At the r²SCAN level, Ag₂GeTe₂S [Cmc2₁, No. 36] (P = 1 GPa) shows a calculated band gap of 0.26 eV.

According to HSE06, AgInSTe [I2₁2₁2₁, No. 24] has a highest zone-centre vibration of the computed cell of 294.4 cm⁻¹.

At the LDA level, YTlSSe [P-6m2] shows a volume of 25.3 Å³/atom.

According to r²SCAN, Nb₈Ag [I4/mmm, No. 139] (biaxial ε_∥ = -1%, (001) plane) (remark: without LO-TO splitting) has a highest zone-center phonon of 230 cm-1.